gaseous SeMe(SMe) / PBE0-D3(BJ) / molecular dipole: 1.95 D / HOMO level: -6.50 eV / computed ΔE_HOMO-LUMO: 5.75 eV / E_ZPE: 200.4 kJ mol⁻¹ / absolute entropy at 298 K (standard state): 352 J/(mol K) / calculated harmonic wavenumber of the strongest IR absorption band: 3055 1/cm
vapor-phase ligand metathesis of SnCl4 with Al(CH3)3 giving Sn(CH3)Cl3 and Al(CH3)2Cl / transition-state theory with Eckart tunneling on CCSD(T)//ωB97X-D3(BJ) (remark: not checked against measurements; overstated, as the saddle lies below the reactants; its basis overbinds saddles with such heavy atoms, so the barrier is probably too low) / log10 k at 100 °C (high-pressure limit, k in cm³ molecule⁻¹ s⁻¹): -14.7 / log10 k at 200 °C (high-pressure limit, k in cm³ molecule⁻¹ s⁻¹): -14.7 / log10 k at 300 °C (high-pressure limit, k in cm³ molecule⁻¹ s⁻¹): -14.6 / log10 k at 400 °C (high-pressure limit, k in cm³ molecule⁻¹ s⁻¹): -14.5
tetragonal Nb3Ru5B2 (space group P4/mbm), r2SCAN structure / HSE06 hybrid DFT / resistivity–mean free path product for transport along a, constant-λ approximation: 115 ×10⁻¹⁶ Ω m² / resistivity–mean free path product for transport along c, constant-λ approximation: 14.0 ×10⁻¹⁶ Ω m² / ρλ product (constant mean free path, from the direction-averaged conductivity): 33.8 ×10⁻¹⁶ Ω m²
ZnSe, interstitial hydrogen, in its lowest form at each charge / HSE06 hybrid DFT (remark: it may have changed its form; not checked against measurements) / formation energy relative to the unstrained crystal at -2% biaxial strain in the (001) plane, most stable orientation, defect charge +1, Fermi energy at the valence band edge: 146 meV
splitting of chemisorbed CH2CHC into adsorbed CH2CC and a hydrogen adatom on Al-terminated Al3Ti(110) / rev-vdW-DF2 / TS C···H distance (bond cleavage): 1.65 angstrom / imaginary frequency of the transition state (magnitude, rigid slab): 690 1/cm / Q_ads^TS (Bader, net): -2.59 e / ZPE(TS) − ZPE(reactant state): -0.18 eV
crystalline Si3Ge (P-4m2) with 2.5×10²⁰ cm⁻³ of Ga impurities at 2.08% Ge-site occupancy, ordered alloy, periodic array of neutral dopants, at the undoped r2SCAN lattice, no spin-orbit coupling / r2SCAN meta-GGA (remark: not checked against measurements) / valence band maximum minus Fermi energy for the pristine crystal with an equal number of holes in the rigid-band picture: 0.147 eV / N(E_F) of the undoped host with rigid bands at the same hole concentration: 2.9e+21 per eV per cm³
low-density amorphous SiO2, one Xe atom, at one cell's bottleneck, in a ring of 9 Si and 9 O atoms, centred 2.56 Å from the nearest atom of the undisturbed glass, closest contact Xe to O 2.98 Å, at the transition state / r2SCAN+rVV10 (remark: the glass is a bond-switching model) / QTAIM charge of Xe: 0.04 e / maximum atomic displacement of the glass: 0.43 angstrom / ΔE_strain of the amorphous host: 0.31 eV
Ga-doped wurtzite Al0.67Sc0.33N with Ga on 8.33% of cation sites, (0001) film at +1% biaxial strain, one quasi-random Al28Sc16Ga4N48 cell, single domain / DFT-LDA (remark: not checked against measurements) / piezoelectric coefficient e33: 3.21 C/m² / piezoelectric coefficient e31: -0.80 C/m² / piezoelectric coefficient e15: -0.20 C/m² / clamped-film piezoelectric coefficient e31,f: -3.46 C/m²
gaseous 1-dimethylamino-2-propanol (Hdmap), O atom (bonded to H and C), isolated molecule / r2SCAN ΔSCF on r2SCAN+rVV10 geometries / O 1s ionization potential (IP, relative to vacuum, aligned to one experimental line): 537.85 eV / O 1s binding energy shift relative to O bonded to 2 H in gas-phase H2O: -2.05 eV / O 1s initial-state shift vs. O bound to 2 H in H2O(g): -0.61 eV / electronic relaxation part of the oxygen 1s XPS shift, referenced to O attached to 2 H in H2O vapour: -1.44 eV
6-atom molybdenum cluster on the (111) surface of iridium, unreacted with the surface / RPBE (remark: the same calculation in r2SCAN+rVV10 missed its lab check) / energy of the heaped or upright form less the flat-lying form: 0.55 eV
tetragonal P4mm BaTiO3(001) slab between two TiN(001) contacts held at the same potential, 16 cation planes thick, ending in TiO2 below and BaO above, rock-salt TiN strained to fit the film, abrupt single-domain model / PBEsol on r2SCAN+rVV10 geometries (remark: not checked against measurements; the electrode is strained by up to 6.1%; carriers spilled into the film in r2SCAN+rVV10, so barriers and fields reflect a pinned band edge, not the interface; rough, as the potential in the film isn't linear) / difference in electron barrier height averaged over both contacts (upward minus downward polarisation): 0.17 eV
gas-phase dissociation InCl2(OMe)⁺ → InCl2⁺ + OCH3 / ωB97M-V//ωB97X-D3(BJ) (remark: not checked against measurements) / fragmentation energy at 0 K: 1.43 eV
RhH(PF3)4(a) → Rh(PF3)4(a) + H(a) on RhAl(110)-Al/Rh / RPBE//rev-vdW-DF2 (remark: further bonds break past the saddle; the reactant is unbound in this method, so this means little) / transition-state energy relative to the adsorbed reactant: 0.84 eV
gas-phase formation of Nb(HCOO)F4 and HF from NbF5 and HCOOH by protonolysis / ωB97X-D3(BJ) / Nb-O distance (new bond, first product): 2.15 angstrom / MBO(Nb–O) for the new bond in the first product: 1.09 / charge on Nb in the first product from Hirshfeld population analysis: 1.09 e / r(H–F) for the bond formed in the second product: 0.93 angstrom / H–F Mayer bond order in the second product (new bond): 0.97
GaN, aluminum–nitrogen complex (Al_Ga–N_i), charge -1, atom: Ga with 4 N at 1.80 to 1.96 Å, 1.8 Å from the defect / r2SCAN meta-GGA / QTAIM atomic charge of Ga in the ground state: 1.59 e / Ga Bader charge variation ΔQ with respect to the perfect lattice: -0.02 e
amorphous ternary oxide containing indium and gallium in a mole ratio of 1 to 1, O atom (bonded to 2 In and 2 Ga; 3.73 Å from the defect) at interstitial H (charge +1; as a hydroxyl; nearest metals In at 2.6 Å, In at 2.7 Å, In at 2.7 Å, In at 3.0 Å and Ga at 3.0 Å) / HSE06 on r2SCAN geometries (remark: such values missed their lab check; a learned potential made the glass; includes a lasting rearrangement of the glass) / ¹⁷O NMR quadrupolar coupling parameter C_Q: 2.73 MHz
low-density a-InGaZnO4 (ρ = 5.24 g/cm³), O atom (bonded to 2 Ga and 1 Zn; 2.87 Å from the defect) at an O vacancy holding one H (charge -1; as H on metal; the missing O was bonded to 2 In and 2 Zn; nearest metals In at 1.7 Å, Zn at 1.8 Å, In at 2.1 Å, Zn at 2.3 Å and Ga at 3.4 Å) / HSE06 on r2SCAN geometries (remark: such values missed their lab check; a learned potential made the glass; it may ionize in a larger cell; metals trap two of the electrons, and in HSE06 such forms are almost never as stable as charge +1) / ¹⁷O NMR quadrupolar coupling parameter C_Q: 5.10 MHz
an isolated pair of neutral F and Na atoms, lowest electronic state found / scalar-relativistic r2SCAN / highest occupied one-electron energy level at an internuclear separation of 1.4 Å: -4.90 eV / highest occupied one-electron energy level at an internuclear separation of 1.5 Å: -5.29 eV
C (space group Fd-3m), Ba on C's site, neutral / r2SCAN + T-matrix and Boltzmann transport (remark: this method missed its lab check; rough, as it's largely extrapolated to long waves) / κ_L at 300 K with 1 × 10²¹ defects/cm³: 88.3 W m⁻¹ K⁻¹
hydroxylated alpha-Al2O3 (0001) carrying 15.3 × 10¹⁴ bridging OH/cm², band of the bend of OH bonded to two Al and Hf (the higher in wavenumber of 2 such; 2 modes per cell) at the reacting site after the step O-HfCl3* + H2O → O-HfCl2(OH)* + HCl (earlier: HfCl4 binds at O-H and loses Cl as HCl), 1.4 nm² cell / GGA-PBEsol (remark: not checked against measurements; the product may have lower forms) / infrared band strength per cell for out-of-plane polarisation: 73 km/mol
Heusler Ni2NbAl, r2SCAN structure / r2SCAN + spin-orbit coupling + Boltzmann transport with a constant relaxation time (remark: the same calculation in r2SCAN missed its lab check on Hall coefficients for a constant mean free path; the lattice has imaginary phonons at 295 K in one or more functionals) / ordinary Hall coefficient R_0 in the weak-field limit at 295 K (negative for electron-like carriers): 1.42 ×10⁻¹⁰ m³/C
dissociative electron ionisation of an isolated TeO(OH) molecule giving neutral Te(OH), O⁺ and 2 outgoing electrons / PBE0-D3(BJ)//ωB97X-D3(BJ) (remark: not checked against measurements) / thermochemical threshold at 0 K: 17.59 eV
CdS (space group P63mc), slip by 1/3[-12-10] on (10-10), between atomic planes 2.35 Å apart, under 2% tensile biaxial strain in the plane / r2SCAN meta-GGA / modulus of the Burgers vector for this slip: 4.247 angstrom
amorphous HfO2 on amorphous InGaZn4O7, Hf atom (bonded to 5 O at 2.02 to 2.17 Å and 1 H at 2.24 Å; bonded to the added H; 0.3 Å into the amorphous HfO2 from the interface) at an O vacancy with added 2 H (charge +2; 0.1 Å into the amorphous InGaZn4O7 from the interface) in a stack / PBEsol ΔSCF on HSE06 geometries (remark: atoms' shifts narrowly missed their lab check; one small model of the interface; includes a wider rearrangement of the stack; the frozen core made Hf's shifts 21% too large in test molecules) / Hf 4f XPS peak shift toward higher binding energy from the average position inside the amorphous HfO2 before the defect is introduced: 0.31 eV / Hf 4f ΔBE (initial-state part, ref. mean BE inside a-HfO2 without the defect): 0.42 eV / Hf 4f binding energy shift arising from final-state effects, relative to the average line inside the amorphous HfO2 in the absence of the defect: -0.11 eV
h-BN-like ZnO with 16.7% Mg substitution on the cation sublattice, layers constrained to be planar, clamped to the wurtzite phase's (0001) plane at -3% biaxial strain, one quasi-random Zn40Mg8O48 cell / r2SCAN+rVV10 (remark: the same calculation in HSE06 missed its lab check) / computed bandgap (counting any defect levels): 1.45 eV
hydroxylated m-ZrO2(-111) at a bridging OH coverage of 4.5 nm⁻², surface Zr atom (bonded to 6 O; 1.8 Å below the adsorbate-free surface's top heavy atom) beside reacted XeF2 (split into Xe (with no bond to the surface) and 2 × F (on Zr)), coverage 0.75 per nm² / r2SCAN+rVV10 (remark: other products may be lower) / distance from Zr to its nearest bonded O neighbour: 2.03 angstrom / Zr-O bond length (max): 2.19 angstrom
hydrogen interstitial (H_i) in a-In-Ga-Zn-O with In:Ga:Zn = 1:1:4, 156-atom sample no. 3 / HSE06 (relaxed in HSE06) + transition-state theory with r2SCAN prefactors (remark: a learned potential made the glass; the activation energy is too high, to judge by measurements) / base-10 logarithm of the defect diffusivity in cm²/s at 100 °C in the +1 charge state: -16.2 / base-10 logarithm of the defect diffusivity in cm²/s at 200 °C in the +1 charge state: -13.2 / base-10 logarithm of the defect diffusivity in cm²/s at 300 °C in the +1 charge state: -11.2 / base-10 logarithm of the defect diffusivity in cm²/s at 400 °C in the +1 charge state: -9.8
Sn(NMe2)4 adsorbed on AlN(0001), with NH2 on three in four of the top Al atoms and NH3 on the rest, coverage 1.00 per nm², intact / RPBE-D3//r2SCAN+rVV10 (remark: not checked against measurements; the slab has an unscreened polarization field) / binding energy to the surface (negative if bound): -0.72 eV
2H-MoTe2, hydrogen incorporated on the tellurium sublattice / r2SCAN+rVV10 (remark: this charge state isn't settled) / QTAIM charge of the H atom with the defect in the -1 charge state: -0.43 e
amorphous ternary oxide containing gallium and zinc in a mole ratio of 1 to 1, Zn atom (bonded to 4 O; 2.45 Å from the defect) at interstitial H (charge +1; as a hydroxyl; nearest metals Zn at 2.4 Å, Zn at 2.4 Å, Zn at 2.5 Å, Ga at 2.6 Å and Ga at 2.7 Å) / HSE06 on r2SCAN geometries (remark: such values missed their lab check; a learned potential made the glass; includes a lasting rearrangement of the glass) / electric quadrupole interaction constant C_Q(⁶⁷Zn): 15.2 MHz
gas-phase dissociation Ta(OEt)5 → Ta(OEt)4 + OEt / PBE0-D3(BJ)//ωB97X-D3(BJ) (remark: not checked against measurements; a structure keeps a stray imaginary mode) / bond cleavage energy at 0 K: 4.27 eV
gas-phase dissociative electron attachment e⁻ + InMe(NHMe) → InMe + NHMe⁻ / r2SCAN-D4//ωB97X-D3(BJ) (remark: not checked against measurements) / thermochemical threshold at 0 K: 1.07 eV